crystal, symmetry, method, formation energy [eV atom⁻¹]
orthorhombic Na3AuS2, "Ibam, No. 72", r2SCAN, -1.06
rhombohedral TiGeO3, "R-3, No. 148", r2SCAN+rVV10, -2.48
hexagonal Mn2O(CN2), "P-6m2, No. 187", r2SCAN, -0.78
orthorhombic CsAuGa, "Cmce, No. 64", r2SCAN, -0.23
Sr2HgSn, Fm-3m, PBE, -0.66
orthorhombic SrCdSb2, "Pnma, No. 62", r2SCAN, -0.70
tetragonal Ra2SrSi2O7, "P-421m, No. 113", r2SCAN, -3.17
Co3V3O8, R-3m, r2SCAN, -2.04